First-principles data

Calculations on B on Si's site next to Cl on C's site in 4H-SiC (P63mc) (4H polytype, charge -1, spin 1/2, on the hexagonal site of C and the quasi-cubic site of Si, about C1 symmetry, nucleus: C with 4 Si at 1.83 to 1.89 Å, 1.83 Å from the atom with the most spin) with r²SCAN on HSE06 geometries yield a local spin population from Voronoi analysis of 0.031 electrons.
Calculations on Al on Zr's site next to La on Zr's site in HfZrO4 (Pc) (polar orthorhombic phase, Hf and Zr in alternate (001) planes, charge -1, spin 1/2, about C1 symmetry, nucleus: Hf with 7 O at 2.05 to 2.30 Å, 2.14 Å from the atom with the most spin) with PBEsol on HSE06 geometries (remark: this charge is never the stable one) yield a local spin population from Voronoi analysis of 0.006 electrons.
With DD-PBE0 on HSE06 geometries, we obtain for the (La(Hf) + Nb(Hf)) complex in monoclinic HfO2 (P21/c) (charge +1, spin 1/2, about C1 symmetry, nucleus: Hf with 7 O at 2.02 to 2.22 Å, 2.22 Å from the atom with the most spin) a local spin population from Voronoi analysis of -0.004 electrons.